Simulation summary

Co2RuO4 [Imma, No. 74]
functional: DFT-PBE
net spin moment: 0.38 μB per atom

CuNiO4, two-dimensional structure
functional: DFT (LDA)
net spin moment: 0.00 μB per atom

Mn6AuGaC2 [P4/mmm, No. 123], +0.5% biaxial strain in the (100) plane
functional: DFT-PBE
net spin moment: 1.44 μB per atom

MgMnTe2 [P-4m2, No. 115], +2.4% uniaxial strain along [001], other dimensions held
functional: DFT (LDA)
net spin moment: 0.00 μB per atom

KNaFeF4 [Fmm2, No. 42]
functional: DFT (r2SCAN)
net spin moment: 0.00 μB per atom

Fe2RhCo [Cmmm, No. 65], +1% biaxial strain in the (100) plane
functional: DFT-PBE
net spin moment: 2.14 μB per atom

NiSnO3 [R-3]
functional: TASK
net spin moment: 0.00 μB per atom

MnCoAl2 [P4/mmm, No. 123]
functional: DFT-PBE
net spin moment: 0.38 μB per atom

VNbMo2O10 [P4mm], +3.6% shear strain between [001] and [100]
functional: DFT-PBE
net spin moment: 0.01 μB per atom

MoOS [F-43m, No. 216], +1.8% shear strain between [001] and [110]
functional: SCAN
net spin moment: 0.67 μB per atom

Ni [Fm-3m]
functional: DFT-PBEsol
net spin moment: 0.64 μB per atom
experimental value: saturation moment per atom 0.6 μB (bulk value)

CoPt [Pm-3m, No. 221]
functional: AM05
net spin moment: 1.15 μB per atom
experimental value: CoPt (L1_0, P4/mmm): saturation moment per atom 0.95 μB (sample only partially ordered, neutron diffraction)